Computed values

We ran PBEsol on SrCaYAgSe4 (P2/m) and found that its bulk modulus K is 58 GPa. When the (11-20) surface plane of CdInAsS (R3m) (slab thickness = 12.7 Å) is calculated with LDA, the conduction band minimum below the vacuum level is 4.66 eV. When a neutral In-on-Sb antisite (site 1 of 2) in In4GaAs2Sb3 (I-4m2) (30-atom cell) is calculated with r²SCAN-L, the computed E_gap (HOMO-LUMO) is 0.000 eV. We ran r2SCAN on Cu4Rh2Ti5Al intermetallic (I4mm) and found that its volumetric mass density is 7.051 g/cm³, its mean distance to the closest neighbouring atom is 2.607 Å, its lattice constant a is 4.250 Å, its lattice parameter c is 18.94 Å, its avg. distance from Al to its 14 NNs is 2.794 Å and its avg. distance from Ti to its 14 NNs is 2.829 Å. When Zr2Pd2InSb (I-42d) is calculated with HSE06, the hole effective mass (harmonic mean over directions) is 0.549 m_e. We ran r2SCAN on Nb2Sb12Te21 (P1) (closely spaced impurity pair) (remark: doubtful: it includes the strain energy of another functional's geometry) and found that its pair interaction energy E_int (negative values indicate attraction) is -0.043 eV. When MgHf2Ir3 (P4/mmm) is calculated with PBEsol, the mean atomic volume is 16.4 Å³/atom. When the (111) surface plane of IrPt3 intermetallic (Pm-3m) (slab thickness = 13.5 Å) is calculated with HSE06, the electron work function is 5.71 eV. When a chromium-on-rhodium substitution (CrRh) in RhSn2 intermetallic (I4/mcm) (substitution level 1/8) is calculated with r2SCAN (remark: doubtful), the cell spin magnetic moment is 2.856 μ_B. When Sr3SeS2 (P-3m1) is calculated with GW (G0W0 from r²SCAN), the computed energy gap is 3.76 eV. When NaPoSe2 (I4_1/amd) is calculated with AM05 (remark: doubtful: it includes the strain energy of another functional's geometry), the heat of formation is -0.55 eV per atom. We ran LDA on a zirconium-on-titanium substitution (ZrTi) (4-fold site) in Ti8C5 (titanium carbide) (R-3m) (3.12% Zr-doped) and found that its N(E) within ~0.4 eV of EF is 0.526 states/eV per atom.